First-principles data

CdZnO2 [#156] (at p = 20 GPa) was studied in DFT (PBEsol), where its atomic volume equals 12.1 Å^3/atom. MgZn3O4 [#115] (+1.5% uniaxial deformation along [110]) was studied in rigid-ion Morse (force field), where its atomic volume equals 11.8 Å^3/atom. CdZrCSe [#156] (+1% uniaxial deformation along [0001]) was studied in DFT (PBE), where its atomic volume equals 23.3 Å^3/atom. Within DFT (PBE), HfZrGe2O8 [#82] ((001) biaxial strain, ε = -1%) is found to have an atomic volume of 10.5 Å^3/atom. NbTi3Si2Ge2 [#25] ((001) biaxial strain, ε = +0.8%) was studied in PET-MAD-S 1.6 (machine-learned potential), where its atomic volume equals 15.7 Å^3/atom. Within r2SCAN meta-GGA, MgAl3B8 [#47] is found to have an atomic volume of 8.6 Å^3/atom. GaInN2 [P3m1] was studied in MACE-MPA-0 (machine-learned potential), where its atomic volume equals 13.8 Å^3/atom. Zr2TiGeO8 [Cm] (at 20 GPa) was studied in rigid-ion Morse (force field), where its atomic volume equals 12.3 Å^3/atom. MgZn6O7 [#12] (-1.2% uniaxial deformation along [010]) was studied in DFT (PBEsol), where its atomic volume equals 9.7 Å^3/atom. Within PET-MAD-S 1.6+D3(BJ) (machine-learned potential), BaLiAgGeSe4 [#82] (+1% uniaxial deformation along [001]) is found to have an atomic volume of 25.8 Å^3/atom. double perovskite Ba2ScNbO6 [Fm-3m] was studied in DFT-LDA, where its atomic volume equals 13.5 Å^3/atom. ZrTa2 [#69] was studied in DFT (PBE), where its atomic volume equals 19.6 Å^3/atom. NaCu4Se3 [P4/mmm] was studied in r2SCAN meta-GGA, where its atomic volume equals 18.3 Å^3/atom. Within PET-OMat-S (machine-learned potential), CoNi3O4 [#10] is found to have an atomic volume of 9.5 Å^3/atom. Within MACE-MPA-0 (machine-learned potential), Ta3Ni2Si [#227] (at p = 5 GPa) is found to have an atomic volume of 14.2 Å^3/atom. CaMg2N2 [P-3m1] was studied in r²SCAN+D4, where its atomic volume equals 13.0 Å^3/atom.